DFT results

SrCaAg2Au2Si4 in C222, no. 21 was studied in HSE06, where its calculated band gap Eg equals 0.00 eV.
η-AuSn4 in Ccce, no. 68 was studied in HSE06, where its calculated band gap Eg equals 0.00 eV.